Computed values

At the DFT-PBEsol level, a neutral O vacancy (4-fold site) in monoclinic HfO2 (space group P21/c) (24-atom cell) shows a mean outward shift of the defect site's first shell of neighbours of -0.003 Å and a largest shift of a host atom of 0.047 Å. According to DFT-PBEsol, a neutral As-on-In antisite defect in cubic InMo6As (space group #200) (32-atom cell) has a mean outward shift of the defect site's first shell of neighbours of -0.056 Å and a largest shift of a host atom of 0.057 Å. At the DFT-PBE level, a neutral Al-on-Sc antisite defect in orthorhombic AlScCS (space group #25) (32-atom cell) (remark: doubtful: the result may have an error that comes from the set-up or the analysis) shows a mean outward shift of the defect site's first shell of neighbours of -0.106 Å. According to r²SCAN+rVV10, a neutral missing Te atom in 2H-molybdenum ditelluride (24-atom cell) has a mean outward shift of the defect site's first shell of neighbours of -0.077 Å and a largest shift of a host atom of 0.091 Å. At the DFT-PBEsol level, a neutral missing Mg atom (4-fold site) in tetragonal Mg3H2Cl4 (space group #139) (36-atom cell) shows a mean outward shift of the defect site's first shell of neighbours of 0.430 Å and a largest shift of a host atom of 0.430 Å. At the DFT-PBE level, a neutral missing Li atom in hexagonal PtLi (space group #187) (36-atom cell) shows a mean outward shift of the defect site's first shell of neighbours of -0.043 Å and a largest shift of a host atom of 0.095 Å. At the DFT (r2SCAN) level, a neutral missing N atom (site 5 of 6) in trigonal InGa5N6 (space group #156) (48-atom cell) shows a mean outward shift of the defect site's first shell of neighbours of -0.031 Å and a largest shift of a host atom of 0.118 Å. At the DFT-PBEsol level, a neutral P-on-Nb antisite in NbP (space group I41md) (36-atom cell) shows a mean outward shift of the defect site's first shell of neighbours of 0.001 Å and a largest shift of a host atom of 0.077 Å. According to DFT-PBEsol, a neutral N-on-C antisite (site 1 of 2) in Hf4C3N (space group R-3m) (32-atom cell) has a mean outward shift of the defect site's first shell of neighbours of 0.009 Å and a largest shift of a host atom of 0.026 Å. According to PBE+D3(BJ), a neutral Bi-on-Te antisite defect (site 3 of 6) in triclinic BiSb5Se3Te6 (space group #1) (30-atom cell) has a mean outward shift of the defect site's first shell of neighbours of -0.118 Å and a largest shift of a host atom of 0.150 Å. At the DFT-PBEsol level, a neutral Al-on-Ga antisite defect (site 6 of 7) in trigonal ordered Ga0.875Al0.125P (space group #156) (48-atom cell) shows a mean outward shift of the defect site's first shell of neighbours of 0.006 Å and a largest shift of a host atom of 0.007 Å. According to DFT-PBE, a neutral missing C atom (next to 2 Ta and 4 Zr) in tetragonal TaZrC2 (space group #123) (under -1.6% of biaxial strain in the (001) plane, 32-atom cell) has a mean outward shift of the defect site's first shell of neighbours of 0.069 Å and a largest shift of a host atom of 0.157 Å. According to DFT-PBEsol, a neutral missing N atom (next to 3 Ga and 1 In) in trigonal ordered In0.5Ga0.5N (space group #156) (36-atom cell) has a mean outward shift of the defect site's first shell of neighbours of 0.024 Å and a largest shift of a host atom of 0.359 Å. According to PBE+D3(BJ), a neutral missing S atom in trigonal WSSe (space group #164) (24-atom cell) has a mean outward shift of the defect site's first shell of neighbours of -0.048 Å and a largest shift of a host atom of 0.056 Å. At the DFT-PBEsol level, a neutral Sn-on-Te antisite defect in rhombohedral ordered SnSSe0.25Te0.75 (space group #160) (24-atom cell) shows a mean outward shift of the defect site's first shell of neighbours of 0.005 Å and a largest shift of a host atom of 0.213 Å. At the DFT-PBE level, a neutral Ta-on-Al antisite (next to 8 Al, 1 Nb and 3 Ta) in TaNbAl6 (space group C2/m) (24-atom cell) shows a mean outward shift of the defect site's first shell of neighbours of -0.002 Å and a largest shift of a host atom of 0.052 Å. According to PBE+D3(BJ), a neutral missing S atom (next to 3 Sc) in trigonal VScS2Se2 (space group #156) (24-atom cell) has a mean outward shift of the defect site's first shell of neighbours of 0.193 Å and a largest shift of a host atom of 0.426 Å. At the PBE+D3(BJ) level, a neutral missing Ga atom in hexagonal ordered In0.5Ga0.5S (space group #187) (32-atom cell) shows a mean outward shift of the defect site's first shell of neighbours of -0.032 Å and a largest shift of a host atom of 0.534 Å. According to DFT-PBE, a neutral Si-on-Co antisite defect in tetragonal NiCo2Si6 (space group #139) (45-atom cell) has a mean outward shift of the defect site's first shell of neighbours of 0.138 Å and a largest shift of a host atom of 0.156 Å. According to PBE+D3(BJ), a neutral V-on-W antisite in WVSe4 (space group P-6m2) (24-atom cell) has a mean outward shift of the defect site's first shell of neighbours of -0.049 Å and a largest shift of a host atom of 0.049 Å. At the DFT-PBEsol level, a neutral Al vacancy in AlBN2 (space group Pm) (32-atom cell) shows a mean outward shift of the defect site's first shell of neighbours of -0.114 Å and a largest shift of a host atom of 0.711 Å. According to DFT (r2SCAN), a neutral S-on-P antisite defect in orthorhombic NbPS (space group #71) (30-atom cell) has a mean outward shift of the defect site's first shell of neighbours of 0.034 Å and a largest shift of a host atom of 0.120 Å. According to rVV10, a neutral Pb vacancy in PbSnO2 (space group I-4m2) (32-atom cell) has a mean outward shift of the defect site's first shell of neighbours of 0.171 Å and a largest shift of a host atom of 0.217 Å. According to DFT-PBEsol, a neutral missing In atom in rhombohedral ordered In0.5Ga0.5P0.5As0.5 (space group #160) (28-atom cell) has a mean outward shift of the defect site's first shell of neighbours of -0.455 Å and a largest shift of a host atom of 0.573 Å.